First-principles data

LDA predicts that spinel MnIn2O4 (remark: doubtful: it includes the strain energy of another functional's geometry) has a formation energy of -1.7 eV/atom. PBEsol predicts that CoPtPd2Si4 (#6) (ε_[010] = +3%, uniaxial) has a longest distance from Si to its first shell of neighbours of 2.665 Å and a mean transverse strain of -1.170 %.